polar o-Hf0.5Zr0.5O2 with 12.5% of the cations replaced by Sb and 3.12% of the O sites left vacant as compensation, zero pressure, one Hf14Zr14Sb4O62 SQS by HSE06 (remark: not checked against measurements) => calculated band gap (counting any defect levels) 3.56 eV
tetragonal (P42/nmc) ZrO2 with In on 6.25% of the cation sites and compensating vacancies on 1.56% of the O sites, clamped to the polar phase's (111) plane at -2% biaxial strain, in its own lowest orientation, one quasi-random Zr30In2O63 cell by LDA (remark: not checked against measurements) => calculated band gap (counting any defect levels) 3.63 eV
polar orthorhombic (Pca21) HfO2 with Ca on 6.25% of the cation sites and compensating vacancies on 3.12% of the O sites, (001) film at -2% biaxial strain, one quasi-random Hf30Ca2O62 cell by LDA (remark: not checked against measurements) => calculated band gap (counting any defect levels) 3.58 eV
tetragonal (P42/nmc) Hf0.5Zr0.5O2 with Ti on 9.38% of the cation sites, stress-free, one quasi-random Zr15Hf14Ti3O64 cell by r2SCAN (remark: not checked against measurements) => calculated band gap (counting any defect levels) 3.74 eV
orthorhombic antipolar ZrO2 (space group No. 61, Pbca) containing cerium on 12.5% of its cation sites, zero pressure, one Zr28Ce4O64 SQS by LDA (remark: not checked against measurements) => calculated band gap (counting any defect levels) 2.19 eV
Zn-Zr co-doped wurtzite GaN with 16.7% Zn and 16.7% Zr on the cation sites, zero pressure, one Ga32Zn8Zr8N48 SQS by r²SCAN+rVV10 (remark: the same calculation in HSE06 missed its lab check) => calculated band gap (counting any defect levels) 1.74 eV
perovskite SrTiO3, (111) film clamped to the lattice of SrMoO3, space group Cc by HSE06 on r²SCAN+rVV10 geometries (remark: not checked against measurements; functionals give different space groups) => calculated band gap 3.59 eV
Co-doped monoclinic Hf0.5Zr0.5O2 (P21/c) with Co on 9.38% of cation sites and charge-compensating vacancies on 4.69% of O sites, zero pressure, one Zr15Hf14Co3O61 SQS by HSE06 on r²SCAN+rVV10 geometries (remark: not checked against measurements) => calculated band gap (counting any defect levels) 4.16 eV
P21/c monoclinic phase of Hf0.5Zr0.5O2 with Si dopants occupying 6.25% of cation sites, coherent with the (001) plane of the polar phase at -3% biaxial strain, in its own most stable orientation, one SQS supercell (Hf15Zr15Si2O64) by PBEsol (remark: not checked against measurements; the monoclinic phase is strongly distorted) => calculated band gap (counting any defect levels) 4.06 eV
5-layer stack of BN in Ab Ba Ac Ba Ab stacking, stacking notation starts at the bottom, capitals mark anions by rev-vdW-DF2 (remark: not checked against measurements) => calculated band gap 4.28 eV
layered hexagonal (held flat) AlN with Ca on 4.17% of the cation sites and V on 2.08% of the cation sites, stress-free, one quasi-random Al45Ca2VN48 cell by PBEsol (remark: the same calculation in HSE06 missed its lab check) => calculated band gap (counting any defect levels) 0.62 eV
tetragonal-phase Hf0.5Zr0.5O2 with space group P42/nmc, coherent with the (101) plane of the polar phase at 0% biaxial strain, in its own most stable orientation, one SQS supercell (Hf16Zr16O64) by HSE06 on r²SCAN+rVV10 geometries (remark: not checked against measurements) => calculated band gap 5.96 eV
Mg-Sn co-doped wurtzite AlN with 12.5% Mg and 12.5% Sn on the cation sites, no applied stress, one quasirandom Al36Mg6Sn6N48 supercell, lowest-energy route found for polarity inversion of 48 f.u., path unconstrained by HSE06 on r²SCAN+rVV10 geometries => calculated band gap (at the transition state) 2.80 eV
Gd-substituted wurtzite AlN (16.7% cation-site substitution), biaxially strained (-1%) (0001) film, single Al40Gd8N48 SQS, coherent polarization reversal through the layered hexagonal phase by HSE06 on r²SCAN+rVV10 geometries (remark: 4f levels left out) => calculated band gap (at the transition state) 3.39 eV
orthorhombic Pca2_1 Hf0.5Zr0.5O2 with Al and Ga on 3.12% and 3.12% of the cation sites and compensating V_O on 1.56% of the O sites, zero pressure, one Hf15Zr15AlGaO63 SQS by HSE06 on r²SCAN+rVV10 geometries (remark: not checked against measurements) => calculated band gap (counting any defect levels) 5.15 eV
wurtzite GaN with Be on 18.8% of the cation sites and compensating vacancies on 6.25% of the N sites, zero pressure, one Ga39Be9N45 SQS by HSE06 on r²SCAN+rVV10 geometries (remark: this method missed its lab check) => calculated band gap (counting any defect levels) 2.33 eV